Within DFT (r2SCAN), ZrAg3Si (P4/m) is found to have a density of 7.95 g/cm³, an energy above competing phases of 315 meV/atom, a cohesive energy of 3.87 eV/atom and a states at Fermi level of 0.22 per eV per atom.

TiNb3S6 (Cmc21) was studied in DFT-PBEsol, where its density equals 4.94 g/cm³, its energy above competing phases equals 31 meV/atom and its states at Fermi level equals 0.32 per eV per atom.

Within r2SCAN+U, MnFe3In3GaO12 (Cmcm) is found to have a density of 6.02 g/cm³ and an energy above competing phases of 33 meV/atom.

Within DFT (r2SCAN), Mn3AlB4 (Pmmm) is found to have a density of 5.47 g/cm³, an energy above competing phases of -9 meV/atom, a cohesive energy of 5.14 eV/atom and a states at Fermi level of 0.31 per eV per atom.

Within r2SCAN+rVV10, RhSbTeO6 (P21/c) is found to have a density of 6.75 g/cm³, an energy above competing phases of 52 meV/atom and a cohesive energy of 4.37 eV/atom.

Within r2SCAN+rVV10, Y5Pb3 (P63/mcm) is found to have a density of 7.62 g/cm³, a cohesive energy of 4.64 eV/atom and a states at Fermi level of 0.505 per eV per atom.

Within DFT (r2SCAN), AcPtBi (P6_3/mmc) is found to have a density of 12.17 g/cm³, an energy above competing phases of 8 meV/atom, a cohesive energy of 4.89 eV/atom and a states at Fermi level of 0.16 per eV per atom.

Within DFT (r2SCAN), Sr3ZnTcO6 (R-3c) is found to have a density of 5.74 g/cm³, an energy above competing phases of 33 meV/atom and a cohesive energy of 5.22 eV/atom.

Within r2SCAN+rVV10, MgBeTe2 (P3m1) is found to have a density of 4.72 g/cm³, an energy above competing phases of 156 meV/atom and a cohesive energy of 3.27 eV/atom.

Within DFT (r2SCAN), BeSiN2 (Pmc2_1) is found to have a density of 3.26 g/cm³ and a cohesive energy of 5.91 eV/atom. In the lab, BeSiN2 (wurtzite, P63mc) shows a density of 3.24 g/cm³ (X-ray density).

Ta2Ni8Cu2Zn5Al3 (R3m) was studied in DFT (r2SCAN), where its density equals 9.13 g/cm³, its cohesive energy equals 4.29 eV/atom and its states at Fermi level equals 0.432 per eV per atom.

Within DFT (r2SCAN), Mg4Si (P4/nmm) is found to have a density of 1.90 g/cm³, an energy above competing phases of 16 meV/atom, a cohesive energy of 2.41 eV/atom and a states at Fermi level of 0.19 per eV per atom.